First-principles data

PET-OMat-S (machine-learned potential) predicts that tetragonal Cu₂MnNi₂ (space group I4/mmm, no. 139) has a mean atomic volume of 11.6 Å3/atom.

DFT (PBEsol) predicts that YbGeP2 (space group P3m1) (at 2 GPa) has a mean atomic volume of 22.0 Å3/atom.